Simulation summary

InAsF6 [R-3], (10-11) surface by r2SCAN+rVV10 (remark: perhaps lowered by a distortion) → specific surface energy 0.69 J/m2
GaSiS3 [P-31m], (0001) surface plane by r2SCAN+rVV10 → specific surface energy 0.14 J/m2
WNi2 [Immm], (110) surface plane, spin-unpolarized by r2SCAN → specific surface energy 2.63 J/m2
AgCu2SbTe4 [I-42m], (101) surface plane by r2SCAN+rVV10 → specific surface energy 0.45 J/m2
K3SbS4 [I-43m], (411) surface plane by r2SCAN+rVV10 (remark: may be polar) → specific surface energy 0.50 J/m2
Zn2SiTe4 [I-4], (101) surface plane by r2SCAN (remark: may be polar) → specific surface energy 0.44 J/m2
FeCo6Al5 [Cmmm], (110) surface plane by r2SCAN → specific surface energy 2.61 J/m2
Sr2AuN [Cmcm], (010) surface plane by r2SCAN → specific surface energy 0.53 J/m2
LiCaP [Pnma], (111) surface plane by r2SCAN+U → specific surface energy 0.94 J/m2
Zr4Ta2C5 [C2/m], (10-1) surface plane by r2SCAN → specific surface energy 1.99 J/m2
HfFeAl [Cmcm], (011) surface by r2SCAN → specific surface energy 2.31 J/m2
Sc4N3 [R-3m], (0001) surface plane by r2SCAN → specific surface energy 1.69 J/m2
BaRhCd [C2/m], (201) surface by r2SCAN → specific surface energy 0.58 J/m2
Cr2Mn3Ga [P4/mmm], (001) surface plane by r2SCAN → specific surface energy 1.43 J/m2
L12 ScGa3, (211) surface plane by r2SCAN → specific surface energy 1.05 J/m2
BaPbHf2O6 [R3], (02-21) surface by r2SCAN → specific surface energy 1.26 J/m2